{"formula": "tetragonal barium silver germanide (BaAg6Ge2)", "sg": "P4/mmm", "xc": "r2SCAN meta-GGA", "bare conduction-electron plasma energy Ep [eV]": 5.04, "minimum principal-axis bare plasma energy ħω_p,min [eV]": 4.90, "−ε′/ε″ (633 nm)": 0.23, "opaque-surface solar absorptance α_sol [%]": 37, "luminous transmittance of a 10 nm thick film [%]": 28, "hyperbolic window width [eV]": 0.00}
{"formula": "monoclinic Am2RbSbS8", "sg": "Cm", "case": "121Sb Mössbauer spectrum", "xc": "r2SCAN+rVV10", "Sb isomer shift relative to InSb [mm/s]": -3.72, "quadrupolar coupling constant at the Sb nucleus [mm/s]": 7.84, "Vzz at the Sb nucleus [×10²¹ V/m²]": -17.9, "asymmetry parameter of the electric field gradient at Sb": 0.69}
{"formula": "tetragonal silver lead plutonium chloride (AgPbPuCl6)", "sg": "P42nm", "xc": "r2SCAN+rVV10", "electron effective mass m* [m_0]": 20.00}
{"formula": "tetragonal Ti2Rh3 intermetallic", "sg": "I4/mmm", "xc": "r2SCAN meta-GGA", "Vzz at the Ti nucleus [×10²¹ V/m²]": 1.78, "asymmetry parameter of the electric field gradient at Ti": 0.00, "size of the Ti NMR quadrupolar coupling CQ [MHz]": 10.6, "maximum titanium nuclear quadrupole resonance (NQR) frequency [MHz]": 2.28}
{"formula": "monoclinic barium silver nitride (Ba8AgN2)", "sg": "C2/m", "xc": "r2SCAN+rVV10", "elastic modulus c46 [GPa]": 0.7}
{"formula": "monoclinic KGdB4H16", "sg": "P21/c", "xc": "HSE06 hybrid DFT", "calculated band-gap energy [eV]": 5.84}
{"formula": "C14 HfFe2", "sg": "P63/mmc", "xc": "r2SCAN meta-GGA", "site-projected magnetic moment of Hf [Bohr magnetons]": -0.59}
{"formula": "ErWO4Cl", "sg": "C2/m", "xc": "r2SCAN meta-GGA", "enthalpy of formation [eV atom⁻¹]": -2.85}
{"formula": "CaSn2F6", "sg": "C2/c", "case": "119Sn Mössbauer spectrum", "xc": "r2SCAN meta-GGA", "Sn IS vs. CaSnO3 or SnO2 [mm/s]": 3.30, "Mössbauer quadrupole splitting of tin [mm/s]": 1.60, "Vzz at the Sn nucleus [×10²¹ V/m²]": -19.0, "asymmetry parameter of the electric field gradient at Sn": 0.27}
{"formula": "triclinic C8H8N18O8", "sg": "P-1", "xc": "r2SCAN+rVV10", "m*_DOS (electrons) [m_0]": 20, "NC (300 K) [per cm³]": 2.2e+21, "spacing of the two lowest CBs [eV]": 0.02, "mh* [m_0]": 5.9, "density of states effective mass of holes [m_0]": 7.3, "Nv at 300 K [per cm³]": 5e+20}
{"formula": "monoclinic copper nickel chromium oxide (CuNiCr2O8)", "sg": "C2/m", "xc": "r2SCAN+U", "electron effective mass m* [m_0]": 5.30}
{"formula": "hexagonal LuTc2 intermetallic", "sg": "P63/mmc", "xc": "r2SCAN meta-GGA", "Vzz at the Lu nucleus [×10²¹ V/m²]": 0.81, "asymmetry parameter of the electric field gradient at Lu": 0.00, "size of the Lu NMR quadrupolar coupling CQ [MHz]": 68.0, "maximum lutetium nuclear quadrupole resonance (NQR) frequency [MHz]": 14.6}
{"formula": "tetragonal Pd5Ag2Sn intermetallic", "sg": "I4/mmm", "xc": "r2SCAN meta-GGA", "mean atoms-in-molecules (AIM) charge on Pd [e]": -0.22, "mean atoms-in-molecules (AIM) charge on Ag [e]": 0.10, "mean atoms-in-molecules (AIM) charge on Sn [e]": 0.91}
{"formula": "tetragonal SrPt2Al9 intermetallic", "sg": "I41/amd", "xc": "r2SCAN meta-GGA", "ε″ (interband, 3 eV)": 17, "ε″ (interband, 5 eV)": 5.9}
{"formula": "monoclinic silver cadmium bromide (AgCdBr3)", "sg": "P21/m", "xc": "r2SCAN+rVV10", "electron effective mass me* at 11° from a [m_0]": 0.25, "effective mass of electrons along the crystallographic b axis [m_0]": 0.26, "effective electron mass at 11° to the ab-plane normal [m_0]": 0.27}
{"formula": "monoclinic C8H11ClCoN3O5P", "sg": "C2/m", "xc": "r2SCAN+rVV10", "mean atoms-in-molecules (AIM) charge on Co [e]": 1.36, "mean atoms-in-molecules (AIM) charge on C [e]": 0.22, "mean atoms-in-molecules (AIM) charge on P [e]": 3.69, "mean atoms-in-molecules (AIM) charge on O [e]": -1.40, "mean atoms-in-molecules (AIM) charge on N [e]": -1.00, "mean atoms-in-molecules (AIM) charge on H [e]": 0.35}
{"formula": "monoclinic EuNa4Ge2S6", "sg": "C2", "xc": "r2SCAN meta-GGA", "electron effective mass m* [m_0]": 0.86}
{"formula": "monoclinic HfCl2F2", "sg": "P2/c", "xc": "r2SCAN+rVV10", "hole mass mh at 4 degrees from [101] [m_0]": 1.2, "effective mass of holes in the [10−1] direction [m_0]": 32, "m*h,b [m_0]": 47}
{"formula": "rhombohedral sodium thallium silver bromide (Na2TlAgBr6)", "sg": "R3", "xc": "r2SCAN+rVV10", "mean Na Bader volume [Å³]": 9.6, "mean Tl Bader volume [Å³]": 20.2, "mean Ag Bader volume [Å³]": 19.6, "mean Br Bader volume [Å³]": 37.8}
{"formula": "VCoRhZn", "sg": "P4mm", "xc": "r2SCAN meta-GGA", "real part of the relative permittivity at 633 nm": 9.9, "imaginary part of the dielectric constant at a wavelength of 633 nm": 31}
{"formula": "C10H6CdN10O6", "sg": "C2/c", "xc": "HSE06 hybrid DFT", "calculated minimum direct band gap [eV]": 2.91, "calculated band gap in the presence of spin-orbit coupling [eV]": 2.91}
{"formula": "Sc12FeAl3", "sg": "Cmmm", "xc": "r2SCAN meta-GGA", "magnetization [T]": 0.066, "P(EF) [%]": 0.0}
{"formula": "Cs2UBr2Cl4", "sg": "I4/mmm", "xc": "r2SCAN+U", "minimum U–Cl interatomic distance [Å]": 2.62, "minimum U–Br interatomic distance [Å]": 2.82, "minimum Cs–Br interatomic distance [Å]": 3.84}
{"formula": "trigonal MnSrAsO6", "sg": "P312", "xc": "r2SCAN+U", "size of the Mn NMR quadrupolar coupling CQ [MHz]": 11.8, "maximum manganese nuclear quadrupole resonance (NQR) frequency [MHz]": 3.53, "Vzz at the As nucleus [×10²¹ V/m²]": 0.52, "asymmetry parameter of the electric field gradient at As": 0.00, "size of the As NMR quadrupolar coupling CQ [MHz]": 3.91, "maximum arsenic nuclear quadrupole resonance (NQR) frequency [MHz]": 1.96}